According to r2SCAN+rVV10 on rescaled PBEsol geometries, the [01-1] step (for a miscut toward (111)) on the (211) surface of W [Im-3m, no. 229] (unreconstructed, one layer high, from the vicinal (322) surface with terraces 9.1 Å wide) (remark: run without spin, though a magnetic state lies lower; such dipoles came out smaller than the few measured ones) has an electric dipole moment of one repeat length of step (positive for work function change ΔΦ < 0) of 0.176 D.